According to DFT-PBEsol, Cu at the Σ3(111)[1-10] coherent twin boundary in fcc Ir (1.3 solute atoms per nm²) (remark: the same calculation in r2SCAN missed its lab check) has a segregation energy from its most stable site in bulk Ir (negative if bound) (most stable site) of -0.22 eV.